| Compound | Space group | Case | Method | Result |
|---|---|---|---|---|
| strontium aluminum niobate | P4/mmm | +2% strain applied along the [001] axis | DFT (PBEsol) | cell volume per atom 12.1 Å^3/atom |
| SrGeF | R-3m | - | r2SCAN meta-GGA | bulk modulus 62 GPa |